1. underdense amorphous InGaZnO₄ of density 4.75 g/cm³, O atom (bonded to 1 In, 1 Ga and 1 Zn; 2.46 Å from the defect) at an O vacancy holding two H (charge +2; as one H on metal and a hydroxyl; the missing O was bonded to 2 In, 1 Ga and 1 Zn; nearest metals Ga at 1.9 Å, In at 2.2 Å, In at 2.6 Å, Zn at 2.6 Å and Zn at 3.5 Å): r2SCAN (remark: not checked against measurements; a learned potential made the glass; without the cell's charged background, about 0.2 eV higher per unit of positive charge; with the core hole its sign may differ) O 1s BE shift (initial state only) vs. mean O BE of the defect-free film 0.01 eV, initial-state O 1s core-level binding energy shift relative to the same atom in the defect-free structure 0.43 eV